Calculated properties

We ran r2SCAN+rVV10 on the band of the symmetric N-H stretch of NH2 bonded to Hf (3 modes per cell) at the reacting site after the step N-HfCl(NH2)2* + NH3 → N-Hf(NH2)3* + HCl (earlier: HfCl4 binds at N-H and loses Cl as HCl, then NH3 replaces the grafted group's Cl with NH2, releasing HCl (twice)) on β-phase Si₃N₄ (0001) surface with areal densities of 6.0 NH₂/nm² and 6.0 NH/nm² (in-plane cell area of 1.5 nm²) (remark: such values missed their lab check in r2SCAN+rVV10; the product may have lower forms) and found that its lowest harmonic frequency in the band is 3467 cm-1 and its harmonic frequency ω of the band's highest-frequency mode is 3484 cm-1.
When the band of the bend of SiH bonded to three Ru (mixed with the antisymmetric stretch of H bonded to Ru and Si; the lower in wavenumber of 2 such; 2 modes per cell) at the reacting site before the step SiH3* → SiH2* + H* (earlier: SiH4 dissociates at its bond to H) on bare Ru(0001) surface (in-plane cell area of 1.0 nm²) is calculated with r2SCAN+rVV10 (remark: such values missed their lab check in r2SCAN+rVV10; other bonds also changed, which the equation doesn't show), the lowest harmonic frequency in the band is 513 cm-1 and the harmonic frequency ω of the band's highest-frequency mode is 542 cm-1.
We ran r2SCAN+rVV10 on the band of the O-H stretch of weakly hydrogen-bonded OH bonded to Al (3 modes per cell) at the reacting site before the step O-H* + SiMe3(NMe2) → O-SiMe3* + HNMe2 on (101̄0) face of AlN whose topmost Al atoms each carry one OH and whose topmost N atoms each carry one H (in-plane cell area of 0.9 nm²) and found that its lowest harmonic frequency in the band is 3751 cm-1 and its harmonic frequency ω of the band's highest-frequency mode is 3760 cm-1.
We ran r2SCAN+rVV10 on the band of the bend of CH bonded to two C and Hf (the 5th highest in wavenumber of 6 such; 2 modes per cell) at the reacting site after the step HfCp(NMe2)3 → Hf(C5H5)(NMe2)2* + NMe2* on pristine Si(100) in the p(2×2) asymmetric-dimer structure (in-plane cell area of 1.2 nm²) (remark: the product may have lower forms) and found that its lowest harmonic frequency in the band is 924 cm-1 and its harmonic frequency ω of the band's highest-frequency mode is 949 cm-1.
We ran r2SCAN+rVV10 on the band of the umbrella of CH3 bonded to Si (3 modes per cell) at the reacting site before the step O-SiMe3* + ZrCp(NMe2)3 → O-Zr(C5H5)(NMe2)2* + SiMe3(NMe2) (earlier: SiMe3(NMe2) binds at O-H and loses NMe2 as HNMe2) on α-cristobalite SiO₂(101) slab bearing 4.9 single silanols (≡Si-OH) per square nanometer of surface (in-plane cell area of 1.6 nm²) (remark: such values missed their lab check in r2SCAN+rVV10) and found that its lowest harmonic frequency in the band is 1268 cm-1 and its harmonic frequency ω of the band's highest-frequency mode is 1279 cm-1.
We ran r2SCAN+rVV10 on the band of the bend of SH bonded to Ge (2 modes per cell) at the reacting site after the step S-H* + Hf(NMe2)4 → S-Hf(NMe2)3* + HNMe2 on Ge(100)-(2×1) with coadsorbed SH and H (one pair per dimer, all SH along one edge of the dimer row) (in-plane cell area of 1.3 nm²) (remark: the product may have lower forms) and found that its lowest harmonic frequency in the band is 730 cm-1 and its harmonic frequency ω of the band's highest-frequency mode is 764 cm-1.
We ran r2SCAN+rVV10 on the band of the C-H stretch of CH bonded to two C and Ru (5 modes per cell) at the reacting site after the step RuCp2 → Ru(C5H5)* + C5H5* on bare Ir(111) surface (in-plane cell area of 1.0 nm²) (remark: such values missed their lab check in r2SCAN+rVV10; the product may have lower forms) and found that its lowest harmonic frequency in the band is 3209 cm-1 and its harmonic frequency ω of the band's highest-frequency mode is 3238 cm-1.